Simulation summary

ScCo$_{2}$ZnGe$_{2}$ (P$\bar{3}$m1) was studied in hybrid DFT (HSE06), where its density of states N(E) averaged over approximately E$_{F}$ ± 0.4 eV equals 0.420 states/eV per atom.
Br substituting for Te (4-fold site) in ZrTiTe3 (P-1) (1 in 18) was studied in hybrid DFT (HSE06), where its density of states N(E) averaged over approximately E$_{F}$ ± 0.4 eV equals 0.468 states/eV per atom.
Within r²SCAN+SOC, Cd substituting for Al in MnAl12 (Im-3) (1 in 24) is found to have a density of states N(E) averaged over approximately E$_{F}$ ± 0.4 eV of 0.299 states/eV per atom.
Within HSE12s, substitutional Sn on the Al site (site 1 of 4) in NiCu$_{5}$Al$_{4}$ (P3m1) (Sn doping level: 8.33%) (remark: doubtful: the cells may be in different spin or electronic states, so their differences needn't come from the stated change) is found to have a density of states N(E) averaged over approximately E$_{F}$ ± 0.4 eV of 0.259 states/eV per atom.
Substitutional P on the Se site (3-fold site) in Chevrel-phase SrMo$_{6}$Se$_{8}$ (site fraction 1/16) was studied in DFT (r2SCAN), where its density of states N(E) averaged over approximately E$_{F}$ ± 0.4 eV equals 0.393 states/eV per atom.
Within AM05, Ba3AgSb2O9 (P-3m1) (remark: doubtful: a missing or small moment may come from starting with too little spin, or none) is found to have a density of states N(E) averaged over approximately E$_{F}$ ± 0.4 eV of 0.219 states/eV per atom.
Within HSE12, ScRh6Ga5 (C2/m) is found to have a density of states N(E) averaged over approximately E$_{F}$ ± 0.4 eV of 0.207 states/eV per atom.
Within DFT (LDA), neutral N at an interstitial site in Pd$_{5}$CuSn$_{2}$ (Pbam) (32-atom simulation cell) is found to have a density of states N(E) averaged over approximately E$_{F}$ ± 0.4 eV of 0.360 states/eV per atom.